Simulation summary

rVV10 gives LuNiC2 in Amm2 a formation enthalpy of -0.28 eV atom⁻¹.
PBE+D3 predicts that EuSe2 (europium diselenide) in I4/mcm has a formation enthalpy of -1.43 eV atom⁻¹.
Measurements on SnS (Pnma) find a Debye temperature of 270 K (orthorhombic, 80 K). r2SCANh predicts that alpha-tin monosulfide in Pnma has a Debye temperature of 216 K.
hybrid DFT (HSE06) predicts that B2BaCuO5 in C2 has a formation enthalpy of -2.34 eV atom⁻¹.